Simulation summary

A nanosheet of ordered W0.25Mo0.75S2 (+3% uniaxial strain along a shortest lattice vector) was studied in r²SCAN, where its electron affinity equals 4.5 eV. MgGe3Zn2O6 (P3m1, no. 156) (on the lattice of MgSn3Zn2O6) was studied in GGA-PBEsol, where its mean electron mass equals 0.60 m_e. Within MACE-MPA-0 (machine-learned potential), Y2GeSiO7 (Pm, no. 6) (remark: without LO-TO splitting) is found to have a top optical phonon of 948 cm-1. Ni2CoSn (Fm-3m, no. 225) was studied in rSCAN, where its net moment equals 0.5 μB/atom. Within r²SCAN, CsRb3Fe2O5 (C2/c, no. 15) is found to have a net moment of 0.0 μB/atom. Within GGA-PBE, CaLaTi2O6 (Fm-3m) (at 3 GPa) is found to have a volume of 12 Å³/atom. Within r²SCAN, Au2Mn2OF6 (Fd-3m, no. 227) is found to have a largest spin moment on one atom of 4.220 μB. ordered Ga0.125Al0.875As0.5Sb0.5 (Cm, no. 8) (+1.5% biaxial strain in the (100) plane) was studied in MS2, where its hole mass (harmonic mean over directions) equals 0.246 m_e. Within HSE06@PBE, ordered Na0.5Li0.5S (P63/mmc, no. 194) (-1.5% biaxial strain in the (0001) plane) is found to have a theoretical band gap of 1.9 eV. Within MACE-MPA-0 (machine-learned potential), Al3Sn (Pm-3n, no. 223) is found to have a volume of 20 Å³/atom. Within revPBE+SOC, a nanosheet of GeS (+1.5% uniaxial strain along a shortest lattice vector) is found to have an ionization energy of 5.0 eV. ordered Hg0.5Zn0.5S0.5Se0.5 (P3m1, no. 156) (-4.5% biaxial strain in the (0001) plane) was studied in GGA-PBE, where its strain normal to the (0001) plane equals 3.318 %.